Calculated properties

With LAK on r²SCAN geometries, we obtain for an O atom (bonded to 2 In and 2 Zn; 2.65 Å from the defect) at interstitial H (charge +1; as a hydroxyl; nearest metals Ga at 2.4 Å, Zn at 2.5 Å, Zn at 2.7 Å, Zn at 2.8 Å and Ga at 2.9 Å) in amorphous InGaZnO4 (remark: such values missed their lab check; a learned potential made the glass; includes a lasting rearrangement of the glass; the sign means little, as η is near 1) a ¹⁷O C_Q of -2.62 MHz.